DFT results

wurtzite GaN (P63mc), Re on Ga's site, charge +1, spin 1/2, about Cs symmetry, nucleus: Ga with 4 N at 1.94 to 1.97 Å, 3.34 Å from the atom with the most spin; PBEsol on HSE06 geometries; ⁶⁹Ga quadrupole coupling constant: -4.02 MHz; ∫(ρ↑ − ρ↓) dV over the atom's Voronoi cell: 0.003 electrons